Simulation summary

| Crystal | Symmetry | Case | Functional | Remark | Result |
|---|---|---|---|---|---|
| a-Ga-Zn-O (cation ratio Ga:Zn = 1:2) | - | Ga atom (bonded to 4 O; 3.66 Å from the defect) at an O vacancy holding one H (charge +1; as H on metal; the missing O was bonded to 2 Ga and 2 Zn; nearest metals Ga at 1.7 Å, Zn at 2.5 Å, Zn at 2.7 Å, Zn at 3.4 Å and Ga at 3.6 Å) | LAK on r2SCAN geometries | such values missed their lab check; a learned potential made the glass; includes a lasting rearrangement of the glass | C_Q(⁷¹Ga) 29.7 MHz |
| orthorhombic Y2B3C2 | Cmmm | relaxed using the r2SCAN functional, a the shortest axis and b the longest | r2SCAN with spin–orbit coupling | - | G/A (ballistic) across (001) 0.461 ×10¹⁵ S/m²; G/A (ballistic) across (100) 0.504 ×10¹⁵ S/m²; G/A (ballistic) across (010) 0.646 ×10¹⁵ S/m²; G/A (ballistic) across (110) 0.515 ×10¹⁵ S/m²; G/A (ballistic) across (101) 0.493 ×10¹⁵ S/m²; G/A (ballistic) across (011) 0.478 ×10¹⁵ S/m² |
| amorphous InGaZnO4 (cooled at 270 K/ps) | - | O atom (bonded to 1 In, 1 Ga and 1 Zn; 2.85 Å from the defect) at an O vacancy holding one H (charge +1; as H on metal; the missing O was bonded to 1 In, 1 Ga and 2 Zn; nearest metals Ga at 1.9 Å, Zn at 2.4 Å, Zn at 2.5 Å, In at 2.8 Å and Ga at 3.3 Å) | LAK on r2SCAN geometries | such values missed their lab check; a learned potential made the glass | NQCC C_Q for ¹⁷O 4.70 MHz |
| fourth transition state in the aqueous cleavage of the Si-O bond of SiF3-OSi(OH)3 (a cluster model of SiO2) by H2SO4 | - | 3 further explicit waters, etchant at 1 mol/L, its parts already together, associative path; at this point: Si-O breaks | B3LYP-D4/C-PCM | - | Si–O distance to the leaving group 3.094 Å; imaginary frequency magnitude 39 cm-1 |
| In2O3 with an amorphous structure | - | In atom (bonded to 6 O; to 5 O without the defect; 2.70 Å from the defect) at an O vacancy holding two H (charge 0; as two H on metals; the missing O was bonded to 4 In; nearest metals In at 1.8 Å, In at 2.4 Å, In at 2.5 Å, In at 3.1 Å and In at 3.7 Å) | LAK on r2SCAN geometries | such values missed their lab check, which had only other elements; a learned potential made the glass | nuclear quadrupole interaction constant C_Q(¹¹⁵In) -221 MHz |
| gaseous SiHF2Br | - | name: bromodifluorosilane | B2GP-PLYP-D3(BJ)//ωB97X-D3(BJ) | not checked against measurements | adiabatic electron affinity 0.08 eV; E(neutral) − E(anion) at the anion's equilibrium geometry 2.48 eV |
| zinc-blende AlAs | F-43m | Se on As's site, charge +1, no free-carrier scattering, 1e20 defects/cm³ | r2SCAN + T-matrix and Boltzmann transport | this method missed its lab check on dopants that give free carriers; the defect's scattering is probably a little low; the change in the bonds probably reaches beyond the atoms calculated | κ_L (300 K, boundary MFP 20 nm) 8.88 W/(m K); κ_L (300 K, boundary MFP 100 nm) 25.3 W/(m K); κ_L (300 K, boundary MFP 1000 nm) 60.5 W/(m K) |
| cubic IrAl | Pm-3m | free-standing [100] nanowire (d = 0.48 nm), Al2Ir2 per period, 4 atoms in total | DFT-r2SCAN | - | fraction of bulk bonds broken in the ideal cut (bond cutoff 3.11 Å) 50 %; ratio of undercoordinated to total atoms N_uc/N_tot for the ideal bulk truncation 100 % |
| non-crystalline Si3N4 with 4.3 surface NH2 and 4.3 surface NH per square nanometer | - | reaction N-H* + HfCp2Cl2 → N-Hf(C5H5)2Cl* + HCl (HfCp2Cl2 = dichlorobis(cyclopentadienyl)hafnium) at a full inhibitor layer of acetylacetone (enol) (bound by Hacac + NH2* → C5H7O2* + NH3; 3.4 per nm²), less one molecule per cell,, 1.16 nm² surface unit cell, gas-phase pressure of 10 Pa | transition-state theory on rev-vdW-DF2//r2SCAN+rVV10 | not checked against measurements; from a constrained structure, not a true saddle; its edge-sharing tetrahedra may be unusually reactive; one patch of a glass that a learned potential made; the products lie above the transition state; the slab has a lower form; with estimated vibrations | Arrhenius activation energy for reaction from the adsorbed state (250 °C) 2.74 eV; decadic logarithm of the rate coefficient in s⁻¹ for reaction out of the adsorbed state at 250 °C -15.1; lg of the reactive collision probability at the surface at 250 °C -25.0 |
| sphalerite-type ZnO with Mg occupying 41.7% of the cation sublattice | - | relaxed lattice parameters and positions (zero stress), one Zn28Mg20O48 SQS, no configurational averaging | r2SCAN+rVV10 | - | average Bader charge of Zn 1.26 e; average Bader charge of Mg 1.73 e; average Bader charge of O -1.46 e |
| tetragonal (P42/nmc) phase of Hf0.5Zr0.5O2 doped with Sr on 6.25% of cation sites, with 3.12% of the O sites vacant for charge compensation | - | lattice-matched to the polar phase's (001) plane under 0% biaxial strain, own minimum-energy orientation, cation disorder from a single Hf15Zr15Sr2O62 SQS | r2SCAN+rVV10 | the tetragonal cell is distorted, and is tetragonal only on average | average Bader charge of Sr 1.60 e; average Bader charge of Hf 2.72 e; average Bader charge of Zr 2.69 e; average Bader charge of O -1.36 e |
| gas-phase dissociative ionization e⁻ + AlMe2(NHMe) → AlMe2⁺ + NHMe + 2 e⁻ | - | - | PBE0-D3(BJ)//ωB97X-D3(BJ) | not checked against measurements | reaction threshold energy from thermochemistry at 0 K 10.32 eV |
| OH-terminated amorphous SiO2 (4.1 OH nm⁻²) | - | RuO4 adsorbed on a full inhibitor layer of 1,2,4-triazole (bound by triazole + OH* → C2H2N3* + H2O; 3.4 per nm²), 1.45 nm² surface unit cell, gas-phase pressure of 10 Pa | transition-state theory on r2SCAN+rVV10 | not checked against measurements; one patch of a glass that a learned potential made; the slab has a lower form; with estimated vibrations | log10 θ_eq of the intact molecule at 250 °C, neglecting reactions -7.0 |
| clean silicon (001) surface with a 2×1 reconstruction | - | reaction Si2H6(g) → SiH3* + SiH3* (dissociative adsorption; the two halves go to the two atoms of one dimer) at whichever two nearby dimer atoms give the lowest path (bare Si and bare Si), 2.36 nm² supercell | RPBE//r2SCAN+rVV10 | r2SCAN+rVV10 missed its lab check on barriers; a lower path may exist | transition-state energy relative to the adsorbed state 0.53 eV; relative energy of the transition state (zero = separated reactants) 0.67 eV; reverse reaction barrier 2.42 eV; overall activation energy, largest rise from any state to a later one 0.67 eV |
| GeO2 | P42/mnm | slip by [001] on (110), between atomic planes 0.70 Å apart | DFT-r2SCAN | - | magnitude of the slip displacement vector 2.870 Å |
| monoclinic ZrO2(010) between TiN(001) electrodes | - | Zr atom (bonded to 7 O at 2.01 to 2.52 Å; 5.4 Å into the monoclinic ZrO2(010) from the electrode's outer plane) in a stack | DFT-r2SCAN | one small model of the interface; the stack has a lower, rebuilt form; the stack's own moments are left out | Zr Bader charge (ground state) 2.64 e |